Computed values

1. monoclinic Ga<sub>4</sub>P<sub>3</sub>N (Cm, #8), C atom occupying a P lattice site (CP) (site 2 of 3), 8.33% C substitution: PBE cell length a 13.68 Å, cell length b 3.665 Å, c-axis length 6.382 Å, mean dopant–neighbour distance over the 4 closest atoms 2.033 Å, atomic volume change ΔΩ/Ω<sub>0</sub> -3.438 %
2. Ge<sub>2</sub>SSe, nanosheet: PBE cell length a 3.852 Å, cell length b 4.298 Å, out-of-plane distance between the outermost atoms 2.495 Å